Calculated properties

NbWMo4 [Cmm2], (010) surface, 6.7 Å film / HSE06 / calculated band gap Eg: 0.00 eV
Pt2Al3 [P-3m1, no. 164], Pt-site Zn, 8.33% Zn / rMS-RPBEl / density of states within about 0.4 eV of the Fermi energy: 0.189 states/eV per atom
Fe4PtPd2Ni3 (110) [P4mm, no. 99], 7.4 Å film / HSE06 / density of states within about 0.2 eV of the Fermi energy: 0.276 states/eV per atom / spin polarization near EF: -7.21 % / largest atomic spin magnetic moment: 3.540 Bohr magnetons
MgCrP2O7 [C2, no. 5], P-site As, 25% As / revTPSS / total spin magnetic moment of the cell: 8 Bohr magnetons / largest atomic spin magnetic moment: 3.688 Bohr magnetons
GaAl2As2Sb (010) [Imm2, no. 44], 18.5 Å film / r2SCAN / ionization potential (IP): 4.93 eV
Ta2N [P-31m], Pb substituting for Ta, 1 in 18 / mBEEF / density of states within about 0.4 eV of the Fermi energy: 0.373 states/eV per atom
Nb2Cu, film with its surfaces parallel to the (101) planes, about 8 Å thick, with Ni for the outermost Cu / PBEsol / calculated band gap Eg: 0.00 eV
La2NiS [Cmcm, no. 63], neutral La vacancy (7-fold site), 32-atom cell, from the pure elements / PET-MAD-S 1.6 (machine-learned potential) / energy of formation: 2.67 eV
Zr2NiS4 (010) [Cm, no. 8], 5.5 Å film / LDA / ionization potential (IP): 4.67 eV
Zr4CN3 [P4/mmm], (110) surface, 6.9 Å film / MVS (remark: doubtful) / density of states within about 0.2 eV of the Fermi energy: 0.218 states/eV per atom
Pb6SnSe4Te3 [Cm, no. 8], neutral Te vacancy (site 3 of 3), 42-atom cell / HISS / calculated maximum gap around the Fermi energy: 0.383 eV / calculated ε(lowest unoccupied) − ε(highest occupied): 0.383 eV
Sr2CaO3 (10-10) [P-3m1, no. 164], 9.2 Å film / r2SCAN / ionization potential (IP): 3.15 eV
Ag5Al7 [Cmmm, no. 65], Al-site Sn (next to 7 Ag and 5 Al), 14.3% Sn / HSE06 / density of states within about 0.4 eV of the Fermi energy: 0.250 states/eV per atom
FeAlGe (001) [P4/nmm, no. 129], 5.5 Å film / rev-vdW-DF2 (remark: doubtful: it includes the strain energy of another functional's geometry) / γ_surf: 1.58 J/m2
Ba5ZnIn2 [Pbam, no. 55] / r2SCAN / density of states within about 0.4 eV of the Fermi energy: 0.881 states/eV per atom
RhAg3Zn4 [P4/mmm], (110) surface, 10.8 Å film / HSE06 (remark: doubtful) / density of states within about 0.2 eV of the Fermi energy: 0.257 states/eV per atom
MnB [I4_1/amd, no. 141], Mn-site Ti, 1 in 16 / PBEsol+DMFT / largest screened d-shell local moment in the paramagnetic phase: 1.386 Bohr magnetons / largest unscreened (instantaneous) d-shell local moment: 2.291 Bohr magnetons
Pb4SSeTe2 [R-3m, no. 166], neutral Te on the Pb site (next to 3 Se and 3 Te), 32-atom cell / AM05 / calculated maximum gap around the Fermi energy: 0.330 eV / calculated ε(lowest unoccupied) − ε(highest occupied): 0.330 eV
V3SnO8 [P1, no. 1], vanadium-site Sb (site 3 of 3), 1 in 9 / HISS / calculated maximum gap around the Fermi energy: 3.416 eV / calculated ε(lowest unoccupied) − ε(highest occupied): 3.416 eV / total spin magnetic moment of the cell: 9 Bohr magnetons / largest atomic spin magnetic moment: 1.565 Bohr magnetons
RuRhAlSi [F-43m] / PBEsol (remark: without LO-TO splitting) / maximum zone-center phonon frequency (no LO-TO splitting): 339 cm^-1
SrZrPdTe3 [P21/m], (010) surface, 8.2 Å film / BEEF-vdW (remark: doubtful: it includes the strain energy of another functional's geometry) / γ_surf: 0.56 J/m2
Pb5SSe3Te (100) [I4mm, no. 107], 8.7 Å film / HISS / calculated band gap Eg: 1.59 eV
L12 Pt3In (311) [Pm-3m, no. 221], 7.2 Å film / r2SCAN / electron work function: 4.94 eV
Rb2SiH5F (100) [I4mm, no. 107], 11.4 Å film / HSE06 / calculated minimum direct band gap: 3.639 eV